Computed values

Formula, Case, Functional, Remark, Result
CCC* → C2* + C* on O-precovered Ru(10-15) (14.8 O/nm²), 1.35 nm² surface supercell, RPBE//rev-vdW-DF2, "the surface itself rearranges; the layer rearranges into a higher form than its reference, and a lower one may exist; the search may have missed a lower arrangement of the layer; only an estimate, as no saddle converged", "intrinsic activation energy of the surface step, from the adsorbed reactant 0.58 eV; reverse activation barrier from the separately adsorbed products 0.45 eV; ETS(covered) − ETS(clean), both relative to the gas phase 2.95 eV"
surface reaction SiI3N(C(CH3)(NCH(CH3)2))(CH(CH3)2)(ads) → SiI2N(C(CH3)(NCH(CH3)2))(CH(CH3)2)(ads) + I(ads) on CoSi2(110) with Co/Si termination, -, RPBE//rev-vdW-DF2, "a lower, chelated state may have been missed; further bonds break past the saddle; the reactant is unbound in this method, so this means little", "intrinsic activation energy of the surface step, from the adsorbed reactant 0.32 eV"